First-principles data

According to r2SCAN meta-GGA, an O2 molecule at an interstitial site in amorphous InGaZnO with an In:Ga:Zn ratio of 1:1:2 (at a site beside a void where it rests at charge 0 as a triplet O2 molecule, with O bonded to no metal, and O bonded to Zn at 2.36 Å, Zn at 2.44 Å) (remark: a learned potential made the glass; not checked against measurements, and a related check on crystals missed; one site in one model) has an effective correlation energy U of -0.12 eV.

According to r2SCAN + T-matrix and Boltzmann transport, platinum at the gallium position (Pt_Ga) in wurtzite GaN (neutral defect with 3 unpaired electrons, directionally averaged) (remark: this method missed its lab check; leaves out scattering by the defect's spin or reorientation) has a defect concentration for a 10% reduction in lattice thermal conductivity at room temperature of 2.1e+18 cm⁻³ and a defect concentration for a 50% reduction in lattice thermal conductivity at room temperature of 5.4e+19 cm⁻³.

According to HSE06 + one-dimensional multiphonon theory, substitutional rhenium (Re_Si) in diamond cubic Si (M_tot = 1 μ_B at q = 0, M_tot = 0 μ_B at q = -1) (remark: from an extrapolated curve; other routes probably dominate; depends on where the coupling is taken; such values missed their lab check badly, and real capture can be far faster) has a direct non-radiative multiphonon capture cross-section for holes at room temperature, defect initially in charge state -1 of 6.8e-24 cm², a direct non-radiative multiphonon capture cross-section for holes at 150 K, defect initially in charge state -1 of 2.2e-24 cm², a direct non-radiative multiphonon capture cross-section for holes at 450 K, defect initially in charge state -1 of 2.5e-23 cm², a direct multiphonon rate coefficient for hole capture at room temperature into the defect with initial charge q = -1 of 1.1e-16 cm³/s and an E_a of the hole-capture cross-section σ_p(T) around 300 K (initial charge state q = -1) of 0.07 eV.

At the rev-vdW-DF2 on r2SCAN+rVV10 geometries level, one triplet O2 molecule in a-C:H network whose H atomic fraction is 36% (represented by C96H54) (most favorable site in one cell, center to nearest glass atom 2.33 Å before insertion, shortest contact after insertion 2.41 Å for O–H) (remark: not checked against measurements; the glass is a bond-switching model; the search can miss sites where the gas takes an electron or reacts) shows an incorporation energy relative to the isolated gas species (negative if bound) of -0.23 eV.

According to HISS, an arsenic-site vacancy (V_As) in cubic GaAs (M_tot = 0 μ_B at q = +3, M_tot = 1 μ_B at q = +2) (remark: one charge is never the lowest (negative U); this method missed its lab check) has a trap level E_t − E_v (+2/+3) of 0.43 eV and a trap depth E_c − E_t (+2/+3) of 1.29 eV.

According to HSE06 hybrid DFT, an O atom (bonded to 1 Si at 1.67 Å and 2 Hf at 2.10 to 2.11 Å; 2.3 Å from the defect's centre; 0.3 Å into the monoclinic HfO2 from the interface) at an O vacancy (charge +1; spin moment 1 μB; 2.6 Å into the monoclinic HfO2 from the interface) in a stack of m-HfO2(001) on a-SiO2 (remark: one small model of the interface) has a net charge on O from ground-state IAO population analysis of -0.83 e.

According to rev-vdW-DF2//r2SCAN+rVV10, the reaction Ru(tmm)(CO)3 → Ru(tmm)(CO)2* + CO (Ru(tmm)(CO)3 = tricarbonyl(trimethylenemethane)ruthenium) at a full inhibitor layer of HCOOH (bound by HCOOH + NH2* → CHO2* + NH3; 4.3 per nm²), less one molecule per cell, on a-Si3N4 with 4.3 NH2/nm² and 4.3 NH/nm² (slab cell with a surface area of 1.16 nm²) (remark: not checked against measurements; an unconfirmed saddle; its edge-sharing tetrahedra may be unusually reactive; one patch of a glass that a learned potential made; the slab has a lower form) has a saddle-point energy relative to the isolated reactants of 1.11 eV, a reaction barrier from the adsorbed state of 1.64 eV and a transition-state destabilization by the inhibitor (positive if raised), inhibited minus uninhibited surface at their respective best sites of 0.12 eV.

At the ωB97M-V without VV10//ωB97X-D3(BJ) level, gaseous Rh(EtCp)(CO) (name: carbonyl(ethylcyclopentadienyl)rhodium) (remark: a ground state's spin is unsure) shows an electric dipole moment of 1.95 D.

According to HSE06 hybrid DFT, the hydrogen–hydrogen complex (H_i–H_i) in m-HfO2 (overall spin moment 1 μB when the defect charge is -1, 0 μB when it is -2, metastable arrangement when it is -1) (remark: one charge is never the lowest (negative U); it has rearranged away from the named sites; the pair isn't bound at some charges; the carrier changes its orbital on the way; such barriers missed their lab check, and real ones can be far lower) has a ΔE_b for electron capture, q = -1 (classical, from potential energy curves along the configuration coordinate) of 0.14 eV and a Marcus barrier for conduction-band electron capture by the -1 charge state of 0.18 eV.

At the ωB97M-V/SMD//B3LYP-D4 with no outer waters level, [Ru(C3H4N2)2(H2O)4]³⁺ dissolved in water (octahedral, doublet, ligand bound by 2 ring N, protonated at ring N ×2; ligand, in any protonation state: imidazole) shows an IAO partial charge of Ru of 1.33 e, a mean intrinsic atomic orbital charge per imidazole ligand of 0.40 e, a mean net charge per inner-sphere water molecule in the intrinsic atomic orbital basis of 0.22 e, a most positive H atomic charge (IAO) of 0.450 e and an atomic spin population of ruthenium of 0.92.

According to r2SCAN with half a core hole, an O atom (neighbours In at 2.10 Å (which has 5 O), In at 2.15 Å (6 O), In at 2.19 Å (5 O), In at 2.32 Å (6 O)) in amorphous mixed oxide of indium, gallium and zinc in the atomic proportions 10:1:1 (quenched structure 2, no defects, broadening of 1 eV, energy axis shifted so the ZnO peak matches experiment) (remark: not checked against measurements; a learned potential made the glass) has an O K-edge XAS peak cross-section (1st of 2 peaks) of 1.33 Mb and an oxygen K-edge photoabsorption cross section at peak 2 of 2 of 0.77 Mb.

At the CCSD(T)//ωB97X-D3(BJ) level, the gas-phase dissociative ionization e⁻ + WO2F → WOF + O⁺ + 2 e⁻ (remark: not checked against measurements; a large triples correction) shows an E_th (thermochemical, 0 K) of 20.63 eV.

According to a collision-limit estimate on r2SCAN-D4//PBE0-D3(BJ) with Lindemann falloff, the gas-phase reaction WOF → WF + O (remark: not checked against measurements) has an upper bound on the rate constant as log10(k/s⁻¹), 300 °C, 100 Pa N2 of -57.9.

At the a collision-limit estimate on PBE0-D3(BJ) level, the gas-phase reaction TiF2Cl2 → TiF2Cl + Cl (remark: not checked against measurements) shows an upper-bound log10 k(p→∞) at 200 °C, with k in s⁻¹ of -24.8, an upper-bound log10 k(p→∞) at 300 °C, with k in s⁻¹ of -17.5 and an upper-bound log10 k(p→∞) at 400 °C, with k in s⁻¹ of -12.4.

At the RPBE level, the Σ17 (223)[1-10] symmetric tilt grain boundary in CsCl-type RuAl (remark: not checked against measurements) shows a specific grain boundary energy of 1.363 J/m².

At the DFT (PBEsol) level, a SrTiO3–SrSnO3 perovskite superlattice with (111) orientation (2 and 2 cation planes in turn, stress-free, space group Pc, pseudocubic axes a ≤ b ≤ c, single domain at 0 K and fixed strain) (remark: the same calculation in r2SCAN+rVV10 missed its lab check; omits the quantum motion that keeps real SrTiO3 non-polar) shows an out-of-plane dielectric constant between fields of ±1 MV/cm of 36.4, a polarization induced by 1 MV/cm (normal to the layers, in the stiffer sense) of 3.10 μC/cm², an energy density stored at 1 MV/cm (normal to the layers, in the stiffer sense) of 1.55 J/cm³, a polarization induced by 1 MV/cm (normal to the layers, in the softer sense) of 3.16 μC/cm² and an energy density stored at 1 MV/cm (normal to the layers, in the softer sense) of 1.58 J/cm³.

According to a collision-limit estimate on PBE0-D3(BJ), the gas-phase reaction NbCl4(NiPr2) → NbCl4 + NiPr2 (remark: not checked against measurements) has an upper-bound log10 k(p→∞) at 200 °C, with k in s⁻¹ of -5.9, an upper-bound log10 k(p→∞) at 300 °C, with k in s⁻¹ of -1.3 and an upper-bound log10 k(p→∞) at 400 °C, with k in s⁻¹ of 1.8.

According to r2SCAN meta-GGA, a freestanding nanowire (growth direction [111], diameter 0.99 nm) of Cu (space group Fm-3m, #225) (42 atoms per unit cell, T = 300 K, transport along the wire axis) (remark: not checked against measurements) has a Sharvin conductance of 8.15 G₀, a ballistic conductance normalised to cross-sectional area of 0.815 ×10¹⁵ S/m², a ballistic conductance per unit area relative to bulk of 0.729 and a σ/σ_bulk (same constant τ) of 0.520.

At the rev-vdW-DF2 level, S substituting for one Ru atom at a depth of 0.2 Å in Ru/Si-terminated RuSi(110) (CsCl structure) (S shifts off the site during geometry optimization) shows a perpendicular height of sulfur measured from the outermost atoms of the clean surface of 1.43 angstrom, a S off-centering distance of 2.23 angstrom, a minimum S–Si interatomic distance of 2.10 angstrom, a minimum S–Ru interatomic distance of 2.38 angstrom, a S Bader charge of -0.90 e and a Δr_max (host atoms) of 0.22 angstrom.

According to detailed balance with unit sticking on r2SCAN+rVV10//rev-vdW-DF2, chd adsorbed on Si/Ti-terminated C54-TiSi2(131) (axes a < b < c) (chd: 1,3-cyclohexadiene) (remark: the same calculation in rev-vdW-DF2 missed its lab check on binding energies) has a log10(k_d/s⁻¹) for desorption at 200 °C of -2.4, a log10(k_d/s⁻¹) for desorption at 300 °C of 1.1 and a log10(k_d/s⁻¹) for desorption at 400 °C of 3.6.

According to r2SCAN+rVV10, an MFM capacitor at V = 0 (film: Pca21 HfO2 (001), both electrodes: Nb (110)) (8 cation planes thick, bcc Nb strained to fit the film, abrupt single-domain model, polarization counted from cubic fluorite, planes counted from the interface that the polarization points away from) (remark: not checked against measurements) has an average atoms-in-molecules (AIM) charge per cation in cation layer 7 of 2.65 e and an average atoms-in-molecules (AIM) charge per cation in cation layer 8 of 2.21 e.

At the r2SCAN+rVV10 level, the reaction AsH3(g) + H* → AsH2* + H2(g) (exchange with a surface group; the molecule's H atom bonds to the surface group's H atom, and the rest of the molecule stays on the surface) at a surface P atom on H-covered, 2×2-reconstructed GaP(001) surface (one H per dimer, 1.18 nm² cell) (remark: not checked against measurements) shows an energy barrier measured from the adsorbed state of 1.34 eV, an energy of the transition state above the separated reactants of 1.07 eV, an energy barrier of the reverse surface reaction, from adsorbed products of 0.69 eV and an overall activation energy, largest rise from any state to a later one, with desorption included of 1.34 eV.

According to r2SCAN+rVV10, the reaction SiH2Cl2(g) → SiH2Cl* + Cl* (dissociative adsorption) at two neighbouring top atoms (bare Si and bare Si) on otherwise H-covered 4H-SiC(0001) (0.98 nm² cell) (remark: its electronic state is in doubt) has a Bader partial charge of the reacting chlorine atom at the transition state of -0.78 e.

According to DD-PBE0 on HSE06 geometries, the vacancy–phosphorus complex (V_Si–P_Ge) in zinc-blende Si0.5Ge0.5 (an ordered alloy, charge 0, spin 1/2, about Cs symmetry, nucleus: Si with 4 Ge at 2.40 to 2.41 Å, 6.1 Å from the atom with the most spin, mean of 2 alike) has a net unpaired spin inside the atomic Voronoi polyhedron of 0.019 electrons.

At the DD-RSH-CAM level, lanthanum at the molybdenum position (La_Mo) in 2H-MoSe2 shows a shortest La–Se separation, defect charge 0 of 2.81 angstrom, a La displacement from the ideal lattice site, charge state 0 of 0.02 angstrom, a shortest La–Se separation, defect charge -1 of 2.81 angstrom, a La displacement from the ideal lattice site, charge state -1 of 0.01 angstrom, a shortest La–Se separation, defect charge -2 of 2.80 angstrom and a La displacement from the ideal lattice site, charge state -2 of 0.01 angstrom.

At the ωB97M-V//ωB97X-D3(BJ) level, the gas-phase dissociative electron attachment e⁻ + InMe2(dmp) → InMe2⁻ + dmp (dmp: 3-dimethylaminopropyl) (remark: not checked against measurements) shows an E_th (thermochemical, 0 K) of 2.06 eV.

According to rev-vdW-DF2, the reaction C2H2* → CHC* + H* on Si-terminated MnP-type RhSi(011) (axes b < a < c) has a C-H bond length in the transition state (breaking bond) of 1.60 angstrom, an absolute value of the transition-state imaginary frequency, frozen slab of 778 cm⁻¹, a net charge on the adsorbate at the saddle point (Bader partitioning) of -1.60 e and a change in forward activation energy on including zero-point energy of -0.15 eV.

At the scalar-relativistic LDA level, a pair of neutral K and Zn atoms in vacuum (vs. E_cm, classical scattering on the repulsive part of V(r), lowest state found) (remark: not checked against measurements) shows a momentum-transfer cross section at 100 eV of 3.41 Å², a momentum-transfer cross section at 300 eV of 1.96 Å², a momentum-transfer cross section at 1000 eV of 1.02 Å² and a momentum-transfer cross section at 3000 eV of 0.503 Å².

At the B2GP-PLYP-D3(BJ)//ωB97X-D3(BJ) level, the gas-phase dissociation MoOCl(NMe2) → MoO(NMe2) + Cl (remark: not checked against measurements; a ground state's spin is unsure) shows a BDE at 0 K of 4.50 eV.

At the ωB97M-V//ωB97X-D3(BJ) level, TaH2Cl⁺ → TaHCl⁺ + H (gas phase) (remark: not checked against measurements) shows a reaction energy for dissociation at 0 K of 2.95 eV.

At the r2SCAN meta-GGA level, RhAl (CsCl prototype), Σ5 (310)[001] symmetric tilt GB, Cl on Al site (substitutional at the most open Al site, one solute per 0.84 nm²) (remark: not checked against measurements) shows a ΔE_seg from a substitutional site in bulk RhAl (negative = attractive) of -1.90 eV.

According to RPBE on r2SCAN geometries, Ni on C's site in TaC (space group Fm-3m) (remark: not checked against measurements) has a solution energy of Ni relative to bulk Ni and diamond of 2.41 eV.